Calculations on the reaction cod* → cyclo[CCH2CH2CHCHCH2CH2CH]* + H* on Ir(111) (cod: 1,5-cyclooctadiene) with r2SCAN+rVV10//rev-vdW-DF2 (remark: not checked against measurements) yield a reaction energy for separately adsorbed reactants and products of -0.46 eV.
With LAK + Boltzmann transport, we obtain for fcc copper (100) surface with one adsorbed fluorine atom per cell (102 Å² surface cell) (remark: the same calculation in r2SCAN missed its lab check) a drift-momentum loss fraction 1 − p on electron scattering (specular = 0) of 0.168, a thickness-normalised excess resistivity Δρ·d for one surface of a thick film of 1.91 μΩ cm nm, a diffuse-scattering cross-section of a single defect of 16.4 Å² and a Δ(ρt)/nd with nd in nm⁻² (clean surface as reference) of 1.87 μΩ cm nm.
Calculations on the formation of the GeF2Br⁺/F⁻ ion pair in electron collisions with free GeF3Br molecules with PBE0-D3(BJ)//ωB97X-D3(BJ) (remark: not checked against measurements) yield a 0 K thermochemical limit for the reaction of 10.98 eV.
Calculations on the gas-phase dissociative ionization e⁻ + Rh(Me-amd)(C2H4) → Rh(C2H4) + Me-amd⁺ (rearranged) + 2 e⁻ (Me-amd: N,N'-dimethylacetamidinato) with r2SCAN-D4//ωB97X-D3(BJ) (remark: not checked against measurements) yield a 0 K thermochemical limit for the reaction of 11.42 eV.
With r²SCAN, we obtain for Ge (Fd-3m) doped with 0.781 at.% substitutional C (3.4×10²⁰ cm⁻³) (periodic array of neutral dopants, at the undoped r2SCAN lattice, no spin-orbit coupling, conduction band edge taken at L) (remark: not checked against measurements) a doped-to-undoped conduction band velocity ratio at the filling level for one electron per dopant, corrected for supercell band folding of 0.91, an unfolded conduction-band spectral weight at the Fermi level expected for one electron per dopant of 50 %, a carbon admixture in the conduction band at the level reached if each dopant gave one electron of 5.2 % and a contribution of the replaced host atom to the conduction band before doping, at the Fermi level for one electron per dopant of 0.8 %.
With r2SCAN-D4//ωB97X-D3(BJ), we obtain for the electron-attachment-induced fragmentation of vapor-phase IrF6 into IrF5⁻ and neutral F (remark: not checked against measurements; includes a large, rough spin-orbit shift) a 0 K thermochemical limit for the reaction of -0.73 eV.
With HSE06 on r2SCAN+rVV10 geometries, we obtain for a freestanding (010)-oriented ZrO2 thin film 6 cation layers thick, cut from the ferroelectric orthorhombic Pca2_1 phase (polar axis c, in-plane lattice relaxed, with areas as cut, bare) (remark: not checked against measurements; the k-mesh can miss a band edge) an ionisation energy (mean of both faces) of 8.16 eV, an electron affinity referenced to the mean vacuum level of the two surfaces of 3.04 eV and a computed energy band gap (counting any surface states) of 5.13 eV.
With LAK + Boltzmann transport with a constant mean free path, we obtain for LaPd2Ga (space group Pnma) (r2SCAN structure, axes c < b < a) (remark: not checked against measurements) a transverse orbital magnetoresistance ratio averaged over three axes for field times mean free path of 100 T nm of 3.1 %, a transverse orbital magnetoresistance ratio averaged over three axes for field times mean free path of 1000 T nm of 75 %, a longitudinal Lorentz-force magnetoresistance Δρ/ρ0 (three-axis mean, B × mean free path = 100 T nm) of 1.2 % and a longitudinal Lorentz-force magnetoresistance Δρ/ρ0 (three-axis mean, B × mean free path = 1000 T nm) of 24 %.
With PBE0-D3(BJ)//ωB97X-D3(BJ), we obtain for the gas-phase dissociative ionization e⁻ + Mg(NMe2)(OH) → Mg(NMe2) + OH⁺ + 2 e⁻ (remark: not checked against measurements) a 0 K thermochemical limit for the reaction of 17.36 eV.
Calculations on an O atom (bonded to 1 In and 2 Ga; 3.66 Å from the defect) at an O vacancy (charge 0; the missing O was bonded to 3 In; nearest metals In at 1.8 Å, In at 2.0 Å, In at 2.0 Å, Ga at 3.2 Å and In at 3.6 Å) in In-Ga-O in the amorphous phase (In:Ga at. ratio 1:1) with r²SCAN (remark: such values missed their lab check; a learned potential made the glass) yield an electric quadrupole coupling constant C_Q of the O-17 nucleus of 4.76 MHz and a ηQ of 0.33.
With r2SCAN-D4//ωB97X-D3(BJ), we obtain for the dissociation of an isolated TiO(OH) molecule into Ti(OH) and O⁻ upon capture of a free electron (remark: not checked against measurements; a ground state's spin is unsure) a 0 K thermochemical limit for the reaction of 5.56 eV.
With LAK on r2SCAN geometries, we obtain for a Zn atom (bonded to 4 O; 3.26 Å from the defect) at an O vacancy (charge 0; the missing O was bonded to 2 In and 1 Zn; nearest metals In at 1.6 Å, In at 1.7 Å, Zn at 2.2 Å, Ga at 3.2 Å and Zn at 3.3 Å) in a-InGaZnO4 at a low density of 5.24 g/cm³ (remark: such values missed their lab check; a learned potential made the glass) an electric quadrupole interaction constant C_Q(⁶⁷Zn) of 27.5 MHz.